{"formula": "gaseous BCl2(NSi2H6)", "case": "name: dichloro(disilylamino)borane", "xc": "ωB97M-V//ωB97X-D3(BJ)", "ionization energy without geometry relaxation [eV]": 10.46}
{"formula": "Pd_6 on Si(111) terminated with 1 ML CH3, counted as one CH3 per top Si atom", "case": "lowest-lying isomer found, unreacted with the support", "xc": "r2SCAN+rVV10", "remark": "this method missed its lab check; may include a change of the surface itself; an atom lies within the surface; a much lower form may have been missed; rests on an intact structure that is metastable against reacting with the surface", "fragmentation energy into adsorbed clusters of 4 and 2 atoms [eV]": 2.52}
{"formula": "SiCl3N(CH3)2* dissociation to N(CH3)2* + SiCl3* on NiSi2(111)-Si", "xc": "harmonic transition-state theory on RPBE//rev-vdW-DF2", "remark": "only an estimate, as no saddle converged; further bonds break past the saddle", "lg(k_rev/s⁻¹) at 300 °C, site-normalised, unit coverages": -5.5, "log10 of the reaction probability per gas-surface collision at 300 °C": -21.0}
{"formula": "clean alpha-Al2O3 (0001)", "case": "ordered monolayer of the thiol C11H25NS (R-SH → RS* + H*, R = 11-aminoundecyl, H* on a surface anion), 2.56 molecules/nm², 1 per cell", "xc": "rev-vdW-DF2", "remark": "this kind of calculation missed its lab check; such tilts were far too large", "tail tilt angle θ from the surface normal [°]": 63}
{"formula": "conversion of Ti(cyclo[CCHCHCHCHCH])* to Ti* and cyclo[CCHCHCHCHCH]* on TiN(100) with both N and Ti in the terminating layer", "xc": "harmonic transition-state theory on optB88-vdW//rev-vdW-DF2", "remark": "the same calculation in rev-vdW-DF2 missed its lab check on barriers; no saddle was found on the path", "lg(k_fwd/s⁻¹) at 200 °C": -4.3, "lg(k_fwd/s⁻¹) at 300 °C": -1.1, "lg(k_fwd/s⁻¹) at 400 °C": 1.2}
{"formula": "tetragonal (P42/nmc) Hf0.5Zr0.5O2 doped with 9.38 at.% Si (cation basis)", "case": "0 GPa, Zr15Hf14Si3O64 quasirandom supercell, single configuration", "xc": "DFT-PBEsol", "remark": "not checked against measurements; the tetragonal cell is distorted, and is tetragonal only on average; the cell is held, and may deform if free", "mean electronic dielectric constant": 5.17}
{"formula": "Si0.5Ge0.5(100)-(2×1) with its dimer atoms each bearing one H", "case": "etch step (*Ge)2(*SiH)GeF + HF(g) → (*Ge)2GeF2 + *SiH2 (HF breaking the Ge-Si dimer bond), surface area of 1.22 nm² per cell", "xc": "transition-state theory on ωB97M-V//r2SCAN+rVV10", "remark": "r2SCAN+rVV10 missed its lab check on barriers; one random arrangement of the alloy", "log10(rate/s⁻¹) per free site, from the gas at 1 Torr and 25 °C": -17.6, "log10(rate/s⁻¹) per free site, from the gas at 1 Torr and 250 °C": -8.7, "log10(rate/s⁻¹) per free site, from the gas at 1 Torr and 600 °C": -3.8, "log10 of the rate constant (s⁻¹) from the adsorbed state at 25 °C": -14.9, "log10 of the rate constant (s⁻¹) from the adsorbed state at 250 °C": -3.0, "log10 of the rate constant (s⁻¹) from the adsorbed state at 600 °C": 3.3}
{"formula": "a-Si3N4 surface at coverages of 4.3 nm⁻² for F and 4.3 nm⁻² for NH", "case": "reaction N-H* + MoCl5 → N-MoCl4* + HCl, 1.16 nm² surface unit cell, gas-phase pressure of 10 Pa", "xc": "transition-state theory on HSE06-D3(BJ)//r2SCAN+rVV10", "remark": "not checked against measurements; its edge-sharing tetrahedra may be unusually reactive; one patch of a glass that a learned potential made; the slab has a lower form", "Arrhenius activation energy of the gaseous product's desorption step, 250 °C [eV]": 0.36, "log10 of the desorption rate constant of the gaseous product in s⁻¹ at 250 °C": 11.3}
{"formula": "gaseous GeS2⁺", "case": "doublet, cation of: germanium disulfide", "xc": "ωB97X-D3(BJ)", "harmonic wave number ν̃ of vibration 1 of 4 in order of increasing energy [cm⁻¹]": 98, "harmonic wave number ν̃ of vibration 2 of 4 in order of increasing energy [cm⁻¹]": 118, "harmonic wave number ν̃ of vibration 3 of 4 in order of increasing energy [cm⁻¹]": 372, "harmonic wave number ν̃ of vibration 4 of 4 in order of increasing energy [cm⁻¹]": 560}
{"formula": "gas-phase reaction Ru(C2H5)Cp(CO)2 → RuHCp(CO)2 + C2H4", "xc": "transition-state theory on PBE0-D3(BJ) with Lindemann falloff", "remark": "the same calculation in ωB97M-V missed its lab check on main-group rates; a bond opens before this saddle, over an unknown barrier", "upper-limit log10 k (k in s⁻¹) at 300 °C with 100 Pa of N2 as bath gas": -5.0}
{"formula": "C–Si bond scission of adsorbed SiC to C* and Si* on Ru(0001)", "xc": "r2SCAN+rVV10//rev-vdW-DF2", "remark": "the same calculation in rev-vdW-DF2 missed its lab check", "intrinsic activation energy of the surface step, from the adsorbed reactant [eV]": 0.37}
{"formula": "amorphous In-Zn oxide (In:Zn = 1:3)", "case": "Zn atom (neighbours O at 1.92, 1.97 and 2.00 Å; nearest metal Zn at 2.49 Å; 2.06 Å from the defect) with the most spin in its sphere at an O vacancy (charge +1; the missing O was bonded to 1 In and 3 Zn; nearest metals Zn at 1.6 Å, In at 2.1 Å, Zn at 2.1 Å, Zn at 2.5 Å and Zn at 3.1 Å)", "xc": "LAK on r2SCAN geometries", "remark": "a learned potential made the glass; it may ionize in a larger cell; this form is never the stable one in HSE06", "l = 0 component of the spin population in the atom's PAW augmentation sphere [electrons]": 0.053, "on-site p spin magnetisation within the PAW radius [electrons]": 0.053, "d contribution to the atomic spin moment inside the PAW sphere [electrons]": 0.005}